{"formula": "Rh(CH2CHCH2)3* + O* → Rh(CH2CHCH2)2(CH2CHCH)* + OH* on Rh(211)", "xc": "rev-vdW-DF2", "remark": "this method puts whole depositions too far uphill", "reaction energy for separately adsorbed reactants and products [eV]": -0.68}
{"formula": "surface reaction between WO2Cl2* and AlH3* giving AlH3Cl* and WO2Cl* on tungsten (110)", "xc": "r2SCAN+rVV10//rev-vdW-DF2", "remark": "this method puts whole depositions too far uphill; a pose with a barely broken bond is lower", "reaction energy for separately adsorbed reactants and products [eV]": -0.75}
{"formula": "amorphous Al2O3 film surface with an areal OH density of 7.2/nm²", "case": "reaction [C6H6N]* + WF6 → F* + [C6H6N]WF5 at a full inhibitor layer of aniline (bound by aniline + OH* → C6H6N* + H2O; 4.5 per nm²), less one molecule per cell,, 1.11 nm² cell", "xc": "HSE06-D3(BJ)//r2SCAN+rVV10", "remark": "not checked against measurements; one patch of a glass that a learned potential made; the slab has a lower form", "overall reaction energy, separated reactants to separated products [eV]": 0.01}
{"formula": "bare Mo(110) slab", "case": "reaction MoCl5 → MoCl4* + Cl* at a full inhibitor layer of butylamine (bound by BuNH2 → C4H10N* + ½ H2; 5.9 per nm²), less one molecule per cell,, 1.54 nm² cell", "xc": "r2SCAN+rVV10", "remark": "not checked against measurements; other bonds change too", "reaction energy to the adsorbed products, relative to the separated reactants [eV]": -5.47}
{"formula": "beta-Si3N4 (0001) with 6.0 OH and 6.0 NH groups per nm²", "case": "reaction O-H* + MoO2Cl2 → O-MoO2Cl* + HCl at a full inhibitor layer of (dimethylamino)trimethylsilane (bound by SiMe3(NMe2) + H* → SiC3H9* + C2H7N; 2.0 per nm²), 1.50 nm² cell", "xc": "optB88-vdW//r2SCAN+rVV10", "remark": "not checked against measurements; the slab has a lower form", "overall reaction energy, separated reactants to separated products [eV]": 0.43}
{"formula": "the reaction SiIN(CH3)2* → SiN(CH3)2* + I* on Si-terminated hexagonal MoSi2(10-11)", "xc": "optB88-vdW//rev-vdW-DF2", "remark": "not checked against measurements; the surface itself rearranges", "reaction energy for separately adsorbed reactants and products [eV]": -0.42}
{"formula": "Al(111) with 8.2×10¹⁴ F/cm² on its terrace", "case": "etch step *AlF + *F → AlF2(g) (the Al is an adatom, and takes F from the terrace), 1.10 nm² cell", "xc": "r2SCAN+rVV10", "remark": "not checked against measurements; the initial surface has a lower form", "ΔEr to the lowest-energy adsorbed product found [eV]": -1.00}
{"formula": "O–P bond cleavage in adsorbed PO, leaving O* and P*, on RuAl(100) with Al termination", "xc": "RPBE//rev-vdW-DF2", "remark": "not checked against measurements", "reaction energy for separately adsorbed reactants and products [eV]": -0.94}
{"formula": "Si(111) whose top-layer Si atoms each carry one H", "case": "etch step (*Si)SiH(OH)2 + H(g) → *Si• + SiH2(OH)2(g) (H• breaking the last Si-Si back bond), 1.15 nm² cell", "xc": "rev-vdW-DF2//r2SCAN+rVV10", "remark": "not checked against measurements", "overall reaction energy, separated reactants to separated products [eV]": -1.05, "final-state energy before desorption, relative to the separated reactants [eV]": -1.34, "ΔE_des of the gaseous product [eV]": 0.29}
{"formula": "the reaction cyclo[CH(SiH3)CHCHCHCH]* → cyclo[CH(SiH2)CHCHCHCH]* + H* on Si-terminated C49-TiSi2(021) (axes a < c < b)", "xc": "rev-vdW-DF2", "remark": "not checked against measurements", "reaction energy for separately adsorbed reactants and products [eV]": -0.05}
{"formula": "Co(PF3)2* → Co(PF3)* + PF3* on Al/Co-terminated CoAl(110)", "xc": "RPBE//rev-vdW-DF2", "remark": "this method puts whole depositions too far uphill", "reaction energy for separately adsorbed reactants and products [eV]": -0.38}
{"formula": "amorphous Si4O5N2", "case": "reaction Si-N + H2O → Si-OH + H-N of one molecule with one Si-N bond, at one 1.73 Å bond picked as typical, with the attacked Si bonded to 2 O and 2 N, and the leaving N to 3 Si at angles of 107° and 129° to the bond", "xc": "PBE0-D3(BJ) on r2SCAN+rVV10 geometries", "remark": "the same calculation in r2SCAN+rVV10 missed its lab check on reaction energies; a learned potential made the glass; the attacked bond doesn't fully break", "reaction energy ΔE referenced to the isolated molecule and the bare glass, negative if favorable [eV]": 0.83}
{"formula": "the reaction CpH* → (Cp)* + H* on Al-terminated γ-TiAl(110)", "xc": "RPBE//rev-vdW-DF2", "remark": "not checked against measurements", "reaction energy for separately adsorbed reactants and products [eV]": -0.52}
{"formula": "the reaction cyclo[C(CH3)(SiI)CHCHCHCH]* → cyclo[C(CH3)(Si)CHCHCHCH]* + I* on Si-terminated PtSi(011) (axes b < a < c)", "xc": "RPBE//rev-vdW-DF2", "remark": "not checked against measurements", "reaction energy for separately adsorbed reactants and products [eV]": -0.65}
{"formula": "the reaction RuO(EtCp)* → Ru(EtCp)* + O* on Ru(0001)", "xc": "r2SCAN+rVV10//rev-vdW-DF2", "remark": "this method puts whole depositions too far uphill", "reaction energy for separately adsorbed reactants and products [eV]": -0.72}
{"formula": "SiHN(CH3)2* dissociation to SiN(CH3)2* + H* over Si-terminated TiSi(210) (lattice constants b < c < a)", "xc": "RPBE//rev-vdW-DF2", "remark": "not checked against measurements", "reaction energy for separately adsorbed reactants and products [eV]": 0.26}
{"formula": "the reaction SiF3CH3* → SiF2CH3* + F* on Ru/Si-terminated CsCl-type RuSi(110)", "xc": "RPBE//rev-vdW-DF2", "remark": "not checked against measurements", "reaction energy for separately adsorbed reactants and products [eV]": 0.24}
{"formula": "hydrogenated amorphous silicon carbonitride (a-SiCN:H, 39 at.% H, Si36N22C28H54 cell)", "case": "reaction Si-CH3 + HCl → Si-Cl + CH4 of one molecule with one Si-CH3 bond, at one 1.86 Å bond picked as typical, with the attacked Si bonded to 2 N and 2 C, and the leaving C to 3 H and 1 Si at angles of 110°, 110° and 113° to the bond", "xc": "r2SCAN on r2SCAN+rVV10 geometries", "remark": "the same calculation in r2SCAN+rVV10 missed its lab check on reaction energies; the glass is a bond-switching model", "energy of reaction (referenced to the free gas and pristine glass, with the byproduct desorbed to the gas phase, negative when favorable) [eV]": -1.31}
{"formula": "bare NiSi(010), in the setting Pnma, whose b is the shortest axis", "case": "reaction aniline → C6H6N* + H* (by C-H scission), 1.13 nm² cell", "xc": "RPBE//r2SCAN+rVV10", "remark": "not checked against measurements; the slab has a lower form", "reaction energy to the adsorbed products, relative to the separated reactants [eV]": -0.75}
{"formula": "the reaction Cu(CH3N(CH3)CH2C(CH3)O)* → Cu* + CH3N(CH3)CH2C(CH3)O* on Al-terminated θ-CuAl2(001)", "xc": "r2SCAN+rVV10//rev-vdW-DF2", "remark": "this method puts whole depositions too far uphill; the surface itself rearranges", "reaction energy for separately adsorbed reactants and products [eV]": -0.44}
{"formula": "bare Co(0001)", "case": "reaction aniline → C6H6N* + H* (by C-H scission), 0.84 nm² cell", "xc": "RPBE//r2SCAN+rVV10", "remark": "not checked against measurements", "reaction energy to the adsorbed products, relative to the separated reactants [eV]": 0.91}
{"formula": "amorphous SiO2 film surface with an areal OH density of 4.1/nm²", "case": "reaction O-H* + HfCl4 → O-HfCl3* + HCl at a full inhibitor layer of trimethoxy(propyl)silane (bound by Si(nPr)(OMe)3 + H* → SiC5H13O2* + CH4O; 2.8 per nm²), 1.45 nm² cell", "xc": "rev-vdW-DF2//r2SCAN+rVV10", "remark": "not checked against measurements; one patch of a glass that a learned potential made; the slab has a lower form", "reaction energy to the adsorbed products, relative to the separated reactants [eV]": 0.22}
{"formula": "amorphous HfO2 film surface with an areal OH density of 6.7/nm²", "case": "reaction O-[C6H11]* + Ru(EtCp)2 → O-Ru(EtCp)* + [C6H11]EtCp (Ru(EtCp)2 = bis(ethylcyclopentadienyl)ruthenium) at a full inhibitor layer of 3-hexyne (bound by hexyne + H* → C6H11*; 2.5 per nm²), 1.19 nm² cell", "xc": "optB88-vdW//r2SCAN+rVV10", "remark": "not checked against measurements; one patch of a glass that a learned potential made", "reaction energy to the adsorbed products, relative to the separated reactants [eV]": 1.02}
{"formula": "pristine TiN(100)", "case": "reaction Ru(tmm)(CO)3 → Ru(tmm)(CO)2* + CO* (Ru(tmm)(CO)3 = tricarbonyl(trimethylenemethane)ruthenium) at a full inhibitor layer of CF3COOH (bound by CF3COOH → C2O2F3* + ½ H2; 5.6 per nm²), less one molecule per cell,, 1.78 nm² cell", "xc": "optB88-vdW//r2SCAN+rVV10", "remark": "not checked against measurements", "reaction energy to the adsorbed products, relative to the separated reactants [eV]": 0.33}